DFT results

r²SCAN run on amorphous InGaZnO4 quenched at 3 K/ps, O atom (bonded to 3 In and 1 Ga; 2.99 Å from the defect) at interstitial H (charge -1; as a hydroxyl; nearest metals Ga at 2.4 Å, In at 2.5 Å, In at 2.8 Å, In at 3.2 Å and Zn at 3.3 Å) (remark: not checked against measurements; a learned potential made the glass; it may ionize in a larger cell; metals trap two of the electrons, and in HSE06 such forms are almost never as stable as charge +1; includes a lasting rearrangement of the glass; without the cell's charged background, about 0.2 eV higher per unit of positive charge; with the core hole its sign may differ) finished: initial-state O 1s binding-energy shift (relative to its element's mean in the defect-free film) = 0.10 eV, initial-state O 1s binding-energy shift (relative to the same atom without the defect) = -0.42 eV